DFT results

When the reaction CH3CH2CHC* → CH3CHCHC* + H* on Al/Ru-terminated RuAl(110) is calculated with harmonic transition-state theory on optB88-vdW//rev-vdW-DF2 (remark: the same calculation in rev-vdW-DF2 missed its lab check on barriers), the log10 of the rate constant of the forward reaction in s⁻¹ at 200 °C is 6.2, the log10 of the rate constant of the forward reaction in s⁻¹ at 300 °C is 7.2, the log10 of the rate constant of the forward reaction in s⁻¹ at 400 °C is 8.0 and the log10 k_b (s⁻¹ per site, unit coverages) at 300 °C is 4.6.
We ran TASK on r2SCAN+rVV10 geometries on HfS2 (P-3m1) with V replacing 2.08% of the Hf atoms, i.e. 3.1×10²⁰ V atoms per cm³ (bulk layered host at its undoped r2SCAN+rVV10 lattice constants, regularly spaced neutral dopants, without spin-orbit effects) (remark: not checked against measurements) and found that its electron–dopant scattering potential (rms matrix element × cell volume) for states 1.00 Å⁻¹ apart and 0.00 eV from the band edge is 29 eV Å³.
When an oxygen vacancy defect paired with gallium incorporated on the hafnium sublattice (VO–GaHf) in HZO (space group Pc) (2Hf+1Zr-coordinated O site (mean 2.11 Å), net spin polarization 0 μB in the -1 charge state and 1 μB in the -2 charge state) is calculated with HSE06, the configuration coordinate displacement ΔQ for the -1/-2 transition is 4.40 amu^½ Å and the max. atomic displacement, -1/-2 is 0.44 angstrom.
When the band of the twist of CH2 bonded to C and Mo (mixed with the rock of CH3 bonded to C; one mode per cell) at the reacting site after the step O-MoCl4* + AlEt3 → O-MoEtCl3* + AlEt2Cl (earlier: MoCl5 binds at O-H and loses Cl as HCl) on α-cristobalite SiO2(101) with 4.9 single silanols per nm² (1.6 nm² cell) is calculated with r2SCAN+rVV10 (remark: such values missed their lab check in r2SCAN+rVV10; the product may have lower forms), the harm. freq. is 903 1/cm and the harmonic band position after H → D exchange is 647 1/cm.
When a Si dangling-bond site (backing atoms Si, Si, O) with incorporated hydrogen in the vicinity of the interface of HfSiO4 with (001)-oriented Si (0.6 Å into the silicon from its lower (001) interface with HfSiO4 (interface 2)) is calculated with HSE06 (remark: one site in one model; a lower structure may be missing; this method missed its lab check), the energy released on trapping interstitial hydrogen from 7.9 Å inside the silicon (positive if bound, Fermi energy at the silicon valence band top) is 1.72 eV, the E_bind w.r.t. interstitial H lying 7.9 Å into the Si (mid-gap Fermi energy in Si, positive for exothermic binding) is 2.66 eV and the binding energy with respect to the hydrogen interstitial 7.9 Å deep in the silicon (positive when bound) for a Fermi level at the silicon conduction band edge is 2.53 eV.
We ran r2SCAN on substitutional Ge on the Ti site in amorphous Ti47N33O20 (site-averaged) (remark: a learned potential made the glass) and found that its atoms-in-molecules (AIM) charge on Ge is 1.02 e, its volume of the Bader basin of Ge is 12.6 Å³, its Ge magmom is 0 μ_B and its nearest-neighbour distance from Ge is 1.91 angstrom.
We ran optB88-vdW//rev-vdW-DF2 on the reaction HCOOH* → CHOH* + O* on Rh(111) precovered with 1.3 acac per nm² (1.57 nm² cell, acac: acetylacetonate) (remark: the same calculation in rev-vdW-DF2 missed its lab check on clean surfaces' barriers; the barrier may be too high, as the path starts above the reactants' lowest state) and found that its forward activation barrier from the adsorbed reactant is 1.05 eV and its activation barrier for the back reaction starting from separately adsorbed products is 0.96 eV.
We ran PBEsol on HSE06 geometries on yttrium incorporated on the hafnium sublattice paired with yttrium incorporated on the hafnium sublattice (YHf–YHf) in ferroelectric orthorhombic hafnium oxide (charge -1, spin 1/2, about C1 symmetry, nucleus: O with 2 Hf at 2.12 to 2.15 Å, 1 O at 2.37 Å and 1 Y at 2.38 Å, with the most spin) (remark: this charge is never the stable one; the electron may be partly the host's own) and found that its isotropic hyperfine interaction with the oxygen-17 nucleus is -24.3 MHz, its anisotropic ¹⁷O hyperfine coupling constant b (A∥ = a + 2b) is -71.2 MHz, its eQV_zz/h at the ¹⁷O nucleus is -7.12 MHz and its atomic spin population (Voronoi partitioning) is 0.469 electrons.
We ran r2SCAN on r2SCAN+rVV10 geometries on an N atom (in H3N2; bonded to H and N, and to 2 Ag of the surface) of the adsorbed product of the step N2H4 → NHNH2* + H* (N2H4 dissociates at a bond to H) on clean Ag(111) surface (coverage 0.87 × 10¹⁴ cm⁻²) (remark: the product may have lower forms) and found that its Bader effective charge of nitrogen in the ground state is -0.78 e, its q_Bader(N) with the core hole (hole charge included) is -0.84 e and its adsorbate's uptake of Bader electrons in response to core ionisation (overstates the charge transfer) is 0.55.
We ran rev-vdW-DF2 on an ordered monolayer of the carboxylic acid C7H5F9O2 (R-COOH → RCOO* + ½ H2, R = 1H,1H,2H,2H-perfluorohexyl) on bare Au(111) surface (grafting density 2.29 molecules/nm², 1 per simulation cell) (remark: this kind of calculation missed its lab check; such tilts were far too large; without the herringbone reconstruction) and found that its tilt angle of the tails relative to the surface normal is 69 °.
We ran PBEsol on wurtzite GaN in which Ca replaces 18.8% of the cations and 6.25% of the N sites are left vacant for charge compensation (cell and ions relaxed to zero stress, one Ga39Ca9N45 SQS cell, single ferroelectric domain) (remark: the same calculation in r2SCAN+rVV10 missed its lab check; the gap is narrow, which makes responses unsure) and found that its piezoelectric tensor component d33 is 7.1 pm/V, its piezoelectric tensor component d31 is -3.2 pm/V, its piezoelectric tensor component d15 is -5.5 pm/V and its substrate-clamped piezoelectric response d33,f along c is 4.85 pm/V.
When H2 adsorbed on Mo(321) precovered with 10.8 O per nm² (1.11 nm² cell) is calculated with rev-vdW-DF2, the change in surface work function after adsorption is -0.34 eV and the highest harmonic wavenumber of the adsorbate is 3358 1/cm.
We ran r2SCAN+rVV10 with HSE06 band edges on yttrium incorporated on the lead sublattice (YPb) in galena (lead sulfide) (using elemental reference phases for the atomic chemical potentials) (remark: not checked against measurements) and found that its formation energy (E_F = E_g/2) is -4.30 eV and its stable charge state q at midgap E_F is 1 e.
We ran LDA on wurtzite Zn0.67Mg0.33O with Si on 2.08% of the cation sites and compensating vacancies on 2.08% of the cation sites (stress-free, one quasi-random Zn30Mg16SiO48 cell) (remark: not checked against measurements) and found that its cell parameter a is 3.204 angstrom and its c-axis lattice parameter is 5.107 angstrom.
When the product complex of the vapor-phase ligand redistribution GeCl3CH2CH3 + Zn(C2H5)2 → GeCl2(CH2CH3)2 + Zn(C2H5)Cl (S = 0) is calculated with r2SCAN-D4//ωB97X-D3(BJ) (remark: not checked against measurements), the enthalpy minus the summed enthalpies of the isolated reactants, all at 298 K is -131.7 kJ mol⁻¹.
When one extra Ir atom in phosphosilicate glass whose P:Si atomic ratio is 1:8 (q = -1, midgap Fermi level, mean over the most stable site in each supercell) is calculated with r2SCAN (remark: not checked against measurements; the glass is a bond-switching model), the solution energy relative to bulk Ir is 5.28 eV and the E_sol (ref. free Ir atom) is -1.83 eV.